[DD-r2SCAN] diamond cubic Si in Fd-3m, interstitial Ag, in its lowest form at each charge: isotropic principal value of the elastic dipole (positive if it expands the crystal) (charge +1, Fermi level at the valence band top) = 8.7 eV
[transition-state theory on optB88-vdW//r2SCAN+rVV10] hydroxylated monoclinic ZrO2(-111), with 4.5 bridging OH per nm², reaction [C4H9S]* + Ru(tmm)(CO)3 → [C4H9S]Ru(tmm)(CO)2* + CO (Ru(tmm)(CO)3 = tricarbonyl(trimethylenemethane)ruthenium) at a full inhibitor layer of butanethiol (bound by BuSH + OH* → C4H9S* + H2O; 3.0 per nm²), 1.33 nm² cell, gas at 10 Pa (remark: not checked against measurements; an unconfirmed saddle; with estimated vibrations): Arrhenius activation energy of the reaction from the adsorbed state (250 °C) = 1.64 eV, log10 of the rate constant of the reaction from the adsorbed state in s⁻¹ (250 °C) = -2.8, log10 of the reverse rate constant in s⁻¹ (250 °C) = 6.9, log10 of the reaction probability per collision (250 °C) = -12.3
[PBE0-D3(BJ)//ωB97X-D3(BJ)] gas-phase dissociative ionization e⁻ + SnH2(tBu) → SnH(tBu) + H⁺ + 2 e⁻ (remark: not checked against measurements): thermochemical threshold energy at 0 K = 15.68 eV
[harmonic transition-state theory on RPBE//rev-vdW-DF2] reaction Ta(N(CH3)2)2* + H* → Ta(N(CH3)2)* + HN(CH3)2* on Al-terminated Al3Ta(110) (remark: the saddle is only one stage's, and another may be higher; DFT didn't follow the whole path): log10 of the forward rate constant in s⁻¹ (200 °C, per site at unit coverages) = 4.5, log10 of the forward rate constant in s⁻¹ (300 °C, per site at unit coverages) = 6.2, log10 of the forward rate constant in s⁻¹ (400 °C, per site at unit coverages) = 7.4, log10 of the backward rate constant in s⁻¹ (300 °C, per site at unit coverages) = 4.2
[ωB97M-V//PBE0-D3(BJ)] gas-phase reaction [AlMe2Cl]2 → 2 AlMe2Cl: dissociation enthalpy at 298 K = 129.0 kJ/mol, Gibbs energy of reaction at 298 K and 1 bar = 72 kJ/mol, Gibbs energy of reaction at 500 K and 1 bar = 34 kJ/mol, Gibbs energy of reaction at 700 K and 1 bar = -3 kJ/mol
[HSE06] hexagonal La2O3, Si_i, atoms exchanged with reservoirs of the pure elements (remark: a lower state may be missing; not checked against measurements): formation energy with Fermi level in mid gap = -0.11 eV, most stable charge with Fermi level in mid gap = 4 e, formation energy with Fermi level at valence band top (charge +4) = -10.66 eV, formation energy with Fermi level at valence band top (charge +2) = -3.71 eV, formation energy with Fermi level at valence band top (charge 0) = 4.64 eV
[rev-vdW-DF2 on r2SCAN+rVV10 geometries] densified a-SiO2, reaction Si-O + HF → Si-F + H-O of one molecule with one Si-O bond, attack on the Si of an SiO4 unit at one 1.65 Å bond chosen for a low saddle point, leaving O shared by 2 Si with a bridging angle of 123° (remark: the same calculation in r2SCAN+rVV10 missed its lab check on reaction energies; the glass is a bond-switching model): reaction energy (from the free gas and the empty glass, negative if favourable) = -0.87 eV
[r2SCAN ΔSCF on r2SCAN+rVV10 geometries] amorphous HfO2 bearing 6.7 OH groups per square nanometer, O atom (bonded to O and 2 Hf of the surface) of adsorbed atomic O, adsorbate coverage of 0.84 per nm² (remark: its lab check passed, but had no case like this; one small patch, and a learned potential made the glass; a bond of the surface opens; less sure, as electrons probably drifted into a level that the hole pulls down): core-level O 1s binding energy (from the vacuum level of the adsorbate-free surface, calibrated to one measured line) = 536.44 eV, core-level O 1s binding-energy shift (relative to the substrate's own line) = 2.10 eV, final-state (screening) part of the O 1s shift (relative to the substrate's own line) = 0.27 eV
[r2SCAN] low-density amorphous structure of InGaZnO4 at 5.24 grams per cubic centimetre, O atom (bonded to 1 In, 1 Ga and 1 Zn; 2.54 Å from the defect) at interstitial H (charge -1; as a hydroxyl; nearest metals Ga at 2.5 Å, In at 2.6 Å, In at 2.8 Å, In at 2.8 Å and In at 3.1 Å) (remark: not checked against measurements; a learned potential made the glass; metals trap two of the electrons, and in HSE06 such forms are almost never as stable as charge +1; without the cell's charged background, about 0.2 eV higher per unit of positive charge; with the core hole its sign may differ): initial-state O 1s binding-energy shift (relative to its element's mean in the defect-free film) = -0.28 eV, initial-state O 1s binding-energy shift (relative to the same atom without the defect) = -0.14 eV
[DD-r2SCAN] zinc-blende BN, Cr_B, energetically preferred configuration in each charge state (remark: not checked against measurements): lowest principal value of the elastic dipole (positive if it expands the crystal) (charge 0) = 21.5 eV, middle principal value of the elastic dipole (positive if it expands the crystal) (charge 0) = 23.1 eV, highest principal value of the elastic dipole (positive if it expands the crystal) (charge 0) = 35.7 eV
[RPBE//rev-vdW-DF2] CH3N(C)CH2C(ads) → CH3N(C)CHC(ads) + H(ads) on the Ni(111) surface: activation barrier from the adsorbed reactant = 1.13 eV
[CCSD(T)//ωB97X-D3(BJ)] the gas-phase ligand exchange SiH2Cl2 + SiH2I2 → SiHCl2I + SiH3I (remark: not checked against measurements; its basis overbinds saddles with such heavy atoms, so the barrier is probably too low): activation enthalpy at 298 K (from separated reactants, singlet path) = 180.0 kJ/mol
[HSE06 on r2SCAN geometries] extra Ru atom in borophosphosilicate glass with 3 B and 2 P per 14 Si, charge q = 0, average of all cells (remark: not checked against measurements; the glass is a bond-switching model): barrier to migrate 10 Å from its lowest site = 1.87 eV
[RPBE//rev-vdW-DF2] Ir(CH2CHCH2)(CH2CHCH)* → Ir(CH2CHCH2)* + CH2CHCH* on Al/Ir-terminated IrAl(110): activation barrier from the adsorbed reactant = 1.16 eV
[LAK on r2SCAN geometries] amorphous In-Ga-Zn oxide (In:Ga:Zn = 1:1:4), Zn atom (bonded to 4 O; 3.23 Å from the defect) at an O vacancy holding two H (charge 0; as two H on metals; the missing O was bonded to 2 Ga and 1 Zn; nearest metals Zn at 1.9 Å, Ga at 1.9 Å, Ga at 2.1 Å, Ga at 3.0 Å and Ga at 3.1 Å) (remark: such values missed their lab check; a learned potential made the glass; includes a lasting rearrangement of the glass): quadrupole coupling C_Q of ⁶⁷Zn = 26.8 MHz
[CCSD(T)//ωB97X-D3(BJ)] gas-phase dissociative ionization e⁻ + CrO2Me2 → Cr(O)Me2⁺ + O + 2 e⁻ (remark: not checked against measurements; some of this molecule's thresholds have a large triples correction; spin-contaminated): thermochemical threshold energy at 0 K = 13.92 eV
[HSE06] HfSiO4 on Si(001), Hf atom (bonded to 5 O at 1.94 to 2.22 Å; 6.9 Å into the amorphous HfSiO4 from the interface) in a stack (remark: one small model of the interface): intrinsic-atomic-orbital (IAO) charge of Hf (ground state) = 1.67 e
[transition-state theory on ωB97M-V//r2SCAN+rVV10] GaAs(110), with one OH on each top Ga and one H on each top As, etch step *Ga + *AsH + HF(g) + HF(g) → *Ga-F + *AsH-H + HF(g) (HF splitting its H-F bond over Ga and AsH, with a second HF as the proton's relay), 1.35 nm² surface cell (remark: not checked against measurements; the products lie above the transition state; the surface is metastable, as it has a lower form): log10 of the rate constant of crossing the barrier in s⁻¹ (from the adsorbed state, 25 °C) = -28.5, log10 of the rate constant of crossing the barrier in s⁻¹ (from the adsorbed state, 250 °C) = -10.6, log10 of the rate constant of crossing the barrier in s⁻¹ (from the adsorbed state, 600 °C) = -1.0
[BEEF-vdW on rev-vdW-DF2 geometries] bare (0001)-oriented ruthenium surface, ordered monolayer of the carboxylic acid C3H6O2 (R-COOH → RCOO* + ½ H2, R = ethyl), 1-molecule cell, 3.97 molecules/nm² (remark: not checked against measurements): reaction energy per molecule (from the uncoated surface and the gas, negative if favourable) = -1.13 eV, work function of the uncoated surface = 5.23 eV
[B2GP-PLYP-D3(BJ)//ωB97X-D3(BJ)] gaseous HfF4(thf), name: tetrafluoro(tetrahydrofuran)hafnium (remark: not checked against measurements; the ion is at best metastable): anion vertical detachment energy = 1.71 eV
[r2SCAN-D4//ωB97X-D3(BJ)] reactant complex of the gas-phase oxidative addition Ru(dmbd)(CO)2 + H2O → RuH(dmbd)(OH)(CO)2, singlet; dmbd: 2,3-dimethylbutadiene (remark: not checked against measurements): enthalpy at 298 K relative to the separated reactants = -58.8 kJ/mol
[ωB97X-D3(BJ)] gaseous Te2⁺, doublet, cation of: ditellurium: Hirshfeld charge on each Te atom = 0.50 e, lowest Hirshfeld spin population on one Te atom = 0.24, highest Hirshfeld spin population on one Te atom = 0.76
[transition-state theory on PBEsol with r2SCAN+rVV10's prefactor] lone iridium adatom at a B step on Ir(111) whose edge has copper in every second site (remark: the same calculation in r2SCAN+rVV10 missed its lab check on barriers; the adatom is metastable, as it's lower once it enters or rearranges the surface; the added element's arrangement is assumed): rate per path of hopping on the terrace (25 °C) = 69000 s⁻¹, rate per path of hopping on the terrace (100 °C) = 2.3e+06 s⁻¹, rate per path of hopping on the terrace (250 °C) = 1.2e+08 s⁻¹, rate per path of hopping on the terrace (400 °C) = 1.1e+09 s⁻¹
[r2SCAN-D4//ωB97X-D3(BJ)] dissociative electron attachment to gas-phase MoHF5 yielding MoHF4⁻ + F (remark: not checked against measurements): thermochemical threshold energy at 0 K = 0.93 eV